DFT results

When the (11-20) facet of WC-type NbN (10.2 Å thin film) is calculated with optB88-vdW, the vacuum work function is 4.36 eV. In experiments on NbN (phase not stated), the work function is 3.92 eV. We ran PBEsol on the (100) facet of ordered Al0.75In0.25 [I4/mmm] (6.3 Å thin film) and found that its vacuum work function is 4.39 eV. We ran PBE on the (110) facet of L10 NiZn [P4/mmm] (11.5 Å thin film) and found that its vacuum work function is 4.49 eV. When the (11-20) facet of LaY [P-6m2] (10.7 Å thin film) is calculated with PBE, the vacuum work function is 2.87 eV. When the (001) surface of NbPSe [Immm] (12.4 Å film) is calculated with LDA, the vacuum work function is 5.15 eV. We ran r2SCAN on the (11-20) surface of AlWRu [P3m1] (4.2 Å film) and found that its vacuum work function is 3.96 eV. We ran r2SCAN+SOC on a thin film exposing the (0001) face of ThCd3 (~10 Å thick) and found that its vacuum work function is 3.55 eV. We ran r2SCAN on the (111) facet of ThTl3 [Pm-3m] (8.2 Å thin film) and found that its vacuum work function is 3.78 eV. When the (110) surface of NiCu2 [C2/m] (4.9 Å film) is calculated with PBE, the vacuum work function is 4.56 eV. We ran PBEsol on the (110) facet of δ-TiN (7.5 Å thin film) and found that its vacuum work function is 3.13 eV. Measurements on TiN (Fm-3m) find a work function of 3.74 eV. We ran LDA on a sheet of PbSnNF [Pmm2] (2 layers) (remark: doubtful) and found that its vacuum work function is 5.20 eV. We ran optB88-vdW on the (10-10) facet of Zr3CN2 [P-3m1] (5.6 Å thin film) and found that its vacuum work function is 3.82 eV. We ran PBE+D3(BJ) on a sheet of CuSnO2 [P4mm] (2 layers) (remark: doubtful: the k-mesh, or the interpolation on it, may be too coarse) and found that its vacuum work function is 5.00 eV. When antimony replacing sulfur in a sheet of Nb2CS2 (with 25% antimony) is calculated with LDA (remark: doubtful), the vacuum work function is 5.86 eV. When the (100) facet of La2Ni2In [P4/mbm] (7.5 Å thin film) is calculated with PBE, the vacuum work function is 2.55 eV. When the (010) surface of TiPdSi2 [Pmc21] (9.5 Å film) is calculated with PBEsol, the vacuum work function is 4.71 eV. When the (010) facet of TiAl2 [Cmmm] (12.0 Å thin film) is calculated with optB88-vdW, the vacuum work function is 4.52 eV. We ran PBE on the (11-20) facet of hexagonal close-packed Al (21.5 Å thin film) and found that its vacuum work function is 4.10 eV. In the lab, Al (Fm-3m) shows a work function of 4.1 eV (metal in Al-SiO2-Si contact). When the (111) facet of B32 LiZn (14.0 Å thin film) is calculated with PBE, the vacuum work function is 4.00 eV. When the (100) facet of GdCuAl3 [I4mm] (6.2 Å thin film) is calculated with PBEsol, the vacuum work function is 4.14 eV. We ran PBE on the (11-20) facet of CSi3 [R3m] (6.8 Å thin film) and found that its vacuum work function is 4.76 eV. When the (001) facet of VO2(R) (4.3 Å thin film) is calculated with LDA, the vacuum work function is 5.35 eV. Experiment gives VO2 (P21/c) a work function of 4.81 eV. When the (111) facet of face-centered cubic Au (14.1 Å thin film) is calculated with MS2, the vacuum work function is 5.29 eV. When the (111) surface of Au (Fm-3m) is measured, the work function is 5.31 eV (fcc, (111) face). We ran PBE on the (11-20) facet of Ge3C [P-6m2] (5.4 Å thin film) and found that its vacuum work function is 4.48 eV. When the (10-10) surface of L11 NiCu [R-3m] (4.2 Å film) is calculated with PBEsol, the vacuum work function is 4.90 eV. When the (11-20) facet of Pb3Ge2Si [P3m1] (6.8 Å thin film) is calculated with PBE, the vacuum work function is 4.17 eV. When the (100) surface of Sc2Ni2Sn [P4/mbm] (3.5 Å film) is calculated with LDA, the vacuum work function is 2.92 eV. When the (010) facet of CoNiGeSi [Pmn21] (5.3 Å thin film) is calculated with PW91, the vacuum work function is 4.74 eV. We ran PBE on the (11-20) surface of ScV2N2Br [P-6m2] (7.8 Å film) and found that its vacuum work function is 3.55 eV. When the (11-20) facet of TaSi2C3 [P3m1] (4.7 Å thin film) is calculated with LDA, the vacuum work function is 4.67 eV. When the (11-20) facet of WP [P-6m2] (8.0 Å thin film) is calculated with PBE, the vacuum work function is 4.46 eV. When the (001) surface of ZrPtSi [Pnma] (3.8 Å film) is calculated with PBEsol, the vacuum work function is 3.65 eV.